Relaxed structures from a DFT study of the aqueous cleavage of the Si-Si bond of SiF3-Si(OH)3 (a cluster model of silicon) by F⁻; 3 further explicit waters

They can include metastable forms and fragments. Learned potentials proposed many of the starting structures.

The reactants' complex (4 F, 9 H, 6 O and 2 Si atoms, charge -1, singlet), relaxed in B3LYP-D4 in a continuum of water:
21
pbc="F F F"
O 1.506 0.565 0.902
Si 0.343 1.646 0.621
O -0.237 1.748 -0.886
O 0.861 3.162 0.976
Si -1.442 1.194 2.075
F -1.062 1.295 3.636
F -2.084 -0.281 1.93
F -2.704 2.178 1.913
F 1.41 -1.806 0.21
O 1.86 -1.402 -2.335
O -1.151 -2.186 -0.178
O -0.729 -0.42 -2.267
H 1.454 -0.425 0.624
H -0.442 0.917 -1.425
H 1.338 3.315 1.806
H 1.754 -1.625 -1.37
H 1.98 -2.253 -2.782
H -1.612 -1.738 0.548
H -0.183 -2.085 0.034
H -1.042 -1.046 -1.569
H 0.181 -0.752 -2.462

The products' complex (4 F, 9 H, 6 O and 2 Si atoms, charge -1, singlet), relaxed in B3LYP-D4 in a continuum of water:
21
pbc="F F F"
O 2.459 -0.22 -0.168
Si 1.784 1.083 -0.903
O 0.514 0.594 -1.828
O 1.292 2.23 0.17
Si -0.562 -0.73 2.028
F -0.473 0.919 1.977
F -1.859 -0.631 0.907
F 0.649 -0.742 3.191
F -1.594 -1.418 3.091
O 0.371 -1.616 0.992
O -0.268 -2.076 -1.596
O -1.961 1.229 -1.097
H 1.842 -0.817 0.318
H -0.401 0.929 -1.601
H 0.656 1.968 0.861
H 2.83 1.697 -1.73
H -0.016 -1.85 0.109
H 0.014 -1.161 -1.826
H -1.204 -2.119 -1.844
H -2.057 2.115 -0.717
H -2.015 0.616 -0.333

An intermediate (4 F, 9 H, 6 O and 2 Si atoms, charge -1, singlet), relaxed in B3LYP-D4 in a continuum of water:
21
pbc="F F F"
O 1.159 -1.094 -1.055
Si -0.475 -1.152 -1.273
O -0.771 -2.462 -2.239
O -0.981 0.139 -2.159
Si -1.586 -1.367 0.773
F -1.937 -3.021 0.468
F -3.184 -1.059 0.999
F -0.832 -1.781 2.175
F -1.243 0.313 1.132
O 0.954 1.165 2.478
O 0.169 2.491 -1.44
O 2.115 1.215 0.035
H 1.558 -0.279 -0.66
H -1.135 -3.238 -1.786
H -0.62 1.029 -1.908
H 0.115 0.823 2.098
H 1.269 0.459 3.063
H 0.917 2.148 -0.894
H -0.373 3.009 -0.825
H 1.823 1.221 0.984
H 3.057 1.441 0.034

An intermediate (4 F, 9 H, 6 O and 2 Si atoms, charge -1, singlet), relaxed in B3LYP-D4 in a continuum of water:
21
pbc="F F F"
O -0.945 -0.363 1.831
Si 0.591 -0.821 1.24
O 1.544 -1.077 2.592
O 0.415 -2.419 0.764
Si 1.506 0.727 -0.341
F 0.171 1.927 -0.134
F 2.864 -0.33 -0.515
F 2.308 1.536 0.964
F 2.217 1.824 -1.443
O 0.625 -0.055 -1.676
O -1.949 -0.483 -1.812
O -2.182 1.087 0.126
H -1.389 -0.959 2.457
H 2.038 -0.299 2.892
H -0.089 -2.558 -0.052
H 0.938 0.249 -2.541
H -1.32 1.595 -0.034
H -2.233 0.451 -0.71
H -2.282 -0.163 -2.665
H -1.886 0.476 0.887
H -0.944 -0.346 -1.831

An intermediate (4 F, 9 H, 6 O and 2 Si atoms, charge -1, singlet), relaxed in B3LYP-D4 in a continuum of water:
21
pbc="F F F"
O -1.338 -1.128 1.961
Si -0.716 0.101 1.023
O 1.028 -0.253 1.3
O -0.845 1.514 1.881
Si -1.23 0.207 -1.328
F -2.412 -1.028 -1.056
F -0.024 -1.027 -1.628
F -2.403 1.435 -1.032
F -1.633 0.197 -2.984
O 0.042 1.431 -1.586
O 2.257 1.352 -0.202
O 1.47 -2.472 0.064
H -1.974 -1.707 1.514
H 1.281 -1.178 0.947
H -0.608 1.521 2.822
H -0.336 2.322 -1.585
H 1.009 -3.251 0.412
H 1.635 0.422 0.778
H 2.427 2.225 0.185
H 0.919 -2.149 -0.685
H 1.45 1.465 -0.802

An intermediate (4 F, 9 H, 6 O and 2 Si atoms, charge -1, singlet), relaxed in B3LYP-D4 in a continuum of water:
21
pbc="F F F"
O 0.931 1.733 0.746
Si -0.59 2.489 0.551
O -1.433 0.989 -0.341
O -1.253 2.044 2.068
Si 0.353 -2.187 1.028
F 1.649 -1.991 0.041
F 0.586 -3.068 2.382
F -0.073 -3.585 0.185
F 0.813 -0.791 1.876
O 2.008 0.494 -1.48
O -1.112 -1.464 0.684
O -0.411 0.55 -2.724
H 0.941 0.9 1.262
H -1.12 0.855 -1.293
H -2.065 2.518 2.303
H 1.687 1.021 -0.707
H 2.069 -0.41 -1.127
H -1.336 0.097 0.104
H -1.719 -2.023 0.175
H 0.528 0.526 -2.4
H -0.455 1.303 -3.333

An intermediate (4 F, 9 H, 6 O and 2 Si atoms, charge -1, singlet), relaxed in B3LYP-D4 in a continuum of water:
21
pbc="F F F"
O 2.01 -0.985 -0.312
Si 1.085 -2.344 -0.923
O -0.259 -2.115 0.206
O 0.473 -1.403 -2.258
Si -0.261 1.42 1.699
F 0.718 2.685 2.19
F -1.244 1.542 3.051
F -1.268 2.42 0.797
F 0.714 0.259 2.408
O -1.336 -0.016 1.105
O 0.752 1.225 0.166
O -0.453 1.107 -2.144
H 2.633 -1.228 0.389
H -0.778 -2.914 0.38
H 0.202 -1.94 -3.016
H -0.888 -0.876 0.731
H -2.031 0.244 0.48
H 1.29 0.366 0.062
H 0.242 1.308 -0.703
H -1.418 1.093 -2.054
H -0.185 0.152 -2.252

An intermediate (4 F, 9 H, 6 O and 2 Si atoms, charge -1, singlet), relaxed in B3LYP-D4 in a continuum of water:
21
pbc="F F F"
O -0.013 0.592 -2.039
Si -1.14 -0.223 -1.121
O -2.187 -0.864 -2.237
O -2.044 0.846 -0.248
Si -0.084 -1.846 0.197
F -1.636 -2.179 0.911
F -0.012 -3.422 -0.293
F 1.452 -1.57 -0.503
F -0.833 2.106 1.813
O 0.57 -1.499 1.715
O 1.329 1.125 1.79
O 2.175 1.669 -0.698
H -0.337 1.267 -2.656
H -2.986 -1.304 -1.908
H -1.627 1.31 0.514
H 1.162 0.148 1.809
H -0.07 -1.595 2.437
H 0.146 1.679 1.817
H 1.71 1.314 0.885
H 2.974 1.178 -0.947
H 1.452 1.27 -1.236

An intermediate (4 F, 9 H, 6 O and 2 Si atoms, charge -1, singlet), relaxed in B3LYP-D4 in a continuum of water:
21
pbc="F F F"
O 1.333 2.658 -0.651
Si 0.582 1.239 -0.172
O 1.68 0.642 0.952
O -0.8 1.703 0.678
Si 0.048 -0.382 -1.846
F 0.603 0.618 -3.103
F -1.555 0.202 -1.942
F -0.358 -1.609 -2.944
F 1.568 -1.129 -1.614
O -0.624 -1.611 -0.442
O 1.279 -2.037 1.409
O -2.522 -0.401 1.028
H 0.899 3.163 -1.355
H 1.997 1.232 1.654
H -0.711 2.388 1.361
H -1.393 -1.25 0.085
H 0.065 -1.876 0.231
H 1.527 -1.082 1.403
H 0.899 -2.196 2.287
H -2.518 -0.711 1.946
H -2.001 0.438 1.034

An intermediate (4 F, 9 H, 6 O and 2 Si atoms, charge -1, singlet), relaxed in B3LYP-D4 in a continuum of water:
21
pbc="F F F"
O 1.476 3.607 1.039
Si 0.895 2.18 0.231
O 1.751 1.077 1.285
O -0.707 2.112 0.961
Si -0.49 -1.845 -2.346
F 0.04 -0.807 -3.485
F -2.037 -1.213 -2.459
F -1.03 -3.298 -2.85
F 1.055 -2.462 -2.16
O -0.484 -1.436 -0.697
O 1.479 -1.5 0.826
O -2.157 -0.031 0.48
H 1.244 4.428 0.579
H 1.764 1.307 2.231
H -0.752 2.374 1.897
H -1.242 -0.862 -0.218
H 0.368 -1.517 -0.068
H 1.606 -0.528 1.061
H 1.251 -1.948 1.655
H -2.397 -0.439 1.327
H -1.633 0.8 0.711
